| crystal | system | theory | remark | activation energy relative to the molecule's lowest-energy state next to the bond [eV] |
|---|---|---|---|---|
| low-density amorphous SiO<sub>2</sub> | reaction Si-O + H2 → Si-H + H-O of one molecule with one Si-O bond, for the bond that gave the lowest TS in the search | r2SCAN on r2SCAN+rVV10 geometries | barely checked against measurements; the glass is a bond-switching model; probably about 0.2 eV too low, to judge by coupled cluster on molecules | 2.09 |